{"compound": "hydroxyl-covered monoclinic HfO₂(1̄11) with OH densities of 2.3 nm⁻² (terminal) and 2.3 nm⁻² (bridging)", "system": "surface Hf atom (bonded to 6 O, and to O of the adsorbate; 1.8 Å below the adsorbate-free surface's top heavy atom; one of 2 alike) beside reacted EtCOOH (split into C3H5O2 (on Hf) and H (on O)), surface concentration Γ = 0.76 nm⁻²", "method": "r2SCAN on r2SCAN+rVV10 geometries", "remark": "other products may be lower", "net Bader charge of the hafnium atom in the ground state [e]": 2.67, "Bader charge on Hf in the core-hole state, including the charge of the hole [e]": 2.82}